Simulation summary

crystal, symmetry, case, theory, result
(10-10) hexagonal Fe7C3 surface, -, "outermost layer Fe, subsurface 2 Fe", r2SCAN, direction-averaged surface stress (tensile positive) 2.6 N/m
Mn2VAl, Fm-3m, "(111) surface, ending in half a plane of Mn over Al", r2SCAN, E_vac − E_F 3.85 eV